Computed values

Sn₂Ge₂SSe₃ [No. 160]; DFT-PBEsol (remark: doubtful: it relaxed to a cell whose proportions differ from the given one's by over 8%); formation energy per atom: -0.34 eV/atom
KGaSn [No. 194]; BEEF-vdW; volume per atom: 35.5 Å³ per atom